α-Cu3V2O8(001) slab (P-1, #2), 12.1 Å film by DFT-PBEsol → DOS near E_F (about ±0.2 eV) 0.387 states/eV per atom, near-E_F spin polarization -72.79 %, largest local magnetic moment (spin contribution) 0.477 μ_B
Ta3Mo (P4/nmm), (001) surface, 13.0 Å film by DFT (r2SCAN) → average nearest-neighbor distance 2.742 Å, film thickness (nucleus to nucleus) 11.12 Å, smallest interatomic separation 2.674 Å
SrCa2CuF8 (P-1) by DD-r²SCANH → calculated electronic gap between occupied and empty levels 10.07 eV, largest local magnetic moment (spin contribution) 0.888 μ_B
ordered Ge0.4Si0.6 (Imma, #74), Si_i (q = 0) defect, 50-atom cell, Ge-rich by DFT (r2SCAN) (remark: doubtful) → E_form 4.43 eV
Ga2Al2P3Sb (P3m1, #156), Ge_Al defect (next to 3 P and 1 Sb), 25% Ge by r²SCAN+D3(BJ) (remark: doubtful) → total magnetization of the cell 0.281 μ_B, largest local magnetic moment (spin contribution) 0.097 μ_B
Ba2Zn2O2SeTe (P3m1, #156) by SevenNet-l3i5 (machine-learned potential) → B_0 45 GPa
Ti3AgS6 (R-3, #148) by PET-MAD-S 1.6 (machine-learned potential) → formation energy from the elements -1.40 eV atom⁻¹
LaCuIn(10-10) slab (P-62m, #189), 6.4 Å film by BEEF-vdW (remark: doubtful: it includes the strain energy of another functional's geometry) → surface formation energy 1.06 J m-2
BaTiPt (P4/nmm, #129) by PET-MAD-S 1.6 (machine-learned potential) → mean atomic volume 26.6 Å³/atom
Ti6C3S2 (C2/m) by SCAN+rVV10 → DOS near E_F (about ±0.4 eV) 0.486 states/eV per atom
ScInS3, La_Sc defect in a sheet, 1 in 4 by DFT (LDA) (remark: doubtful) → IP 6.58 eV
CaLaPt4Sn2 (P-6m2, #187) by DFT-PBEsol → DOS near E_F (about ±0.4 eV) 0.502 states/eV per atom
ZrSnS2Te2 (P-3m1, #164), Te_Sn (q = 0) defect, 24-atom cell, from the pure elements by rev-vdW-DF2 → E_form 0.45 eV
RuCo3 (P-6m2), (11-20) surface, 7.7 Å film by hybrid DFT (HSE06) → net spin moment 1.79 Bohr magnetons per atom
wolframite-type ScNbO4, Pb_Nb defect, 1 in 4 by r²SCAN+rVV10 → total magnetization of the cell 1 μ_B, largest local magnetic moment (spin contribution) 0.151 μ_B
Ti3Pd4Ag (Pmma) by DFT (r2SCAN) → cell parameter a 9.146 Å, lattice parameter b 5.687 Å, c 4.760 Å
VSi2O6(001) slab (C2/c, #15), 5.0 Å film by CHGNet 0.3.0 (machine-learned potential) → surface formation energy 1.02 J m-2
MgHf2Ni2 (P4/mbm), (100) surface, 7.2 Å film by rMS-RPBEl (remark: doubtful: it includes the strain energy of another functional's geometry) → surface formation energy 1.94 J m-2
Mg2Y3Au2AgIn (Cm), Cu substituting for Au, 1 in 6 by PET-OMAD-S (machine-learned potential) → ΔE_sub 1.46 eV
V5Cr4Zn (P4/mmm), (110) surface, 6.2 Å film by hybrid DFT (HSE06) → DOS near E_F (about ±0.2 eV) 0.616 states/eV per atom
HfZrSe3Te (C2/m, #12), 2D sheet, 1 layer by r²SCAN+D3(BJ) → IP 5.49 eV
BaLaF5 (C2/c) by hybrid DFT (HSE06) → calculated widest gap in the density of states around E_F 9.254 eV, calculated electronic gap between occupied and empty levels 9.254 eV
TiSi2 (P3_212, #153), Pb_Si defect, 1 in 18 by hybrid DFT (HSE06) → DOS near E_F (about ±0.4 eV) 0.318 states/eV per atom
CaAuAl(100) slab (P4/nmm, #129), 19.3 Å film by HSEsol (remark: doubtful: it includes the strain energy of another functional's geometry) → surface formation energy 1.03 J m-2
ZrAgZn2 (P4/mmm, #123), Al_Zn defect, 1 in 16 by DFT-PBEsol → DOS near E_F (about ±0.4 eV) 0.535 states/eV per atom
CsBiO2 (C2/c, #15), Va_O (q = 0) defect, 32-atom cell, from the pure elements by DFT-PBEsol → E_form 3.15 eV
Ruddlesden-Popper Ba2SnO4 (I4/mmm) by RS-DDH → calculated widest gap in the density of states around E_F 5.099 eV, calculated electronic gap between occupied and empty levels 5.099 eV
CrCo2Ge (Fm-3m), neutral Ge vacancy, 32-atom cell by DFT (r2SCAN) → DOS near E_F (about ±0.4 eV) 0.622 states/eV per atom, near-E_F spin polarization 72.47 %, total magnetization of the cell 28.11 μ_B, largest local magnetic moment (spin contribution) 2.208 μ_B
HfGeSi2O8 (Cmm2), (010) surface, 9.5 Å film by hybrid DFT (HSE06) → calculated VBM–CBM gap 4.24 eV
RuAl8(001) slab (I4/mmm, #139), 7.8 Å film by DFT (r2SCAN) → surface formation energy 1.30 J m-2
Nb4W3, slab cut parallel to the (0001) plane, about 13 Å thick ({111} on the underlying cubic axes), with Mo for the outermost W by vdW-DF-cx (remark: doubtful) → DOS near E_F (about ±0.2 eV) 0.810 states/eV per atom
NaGaSi (P63/mmc), (11-20) surface, 8.2 Å film by HISS → calculated VBM–CBM gap 0.83 eV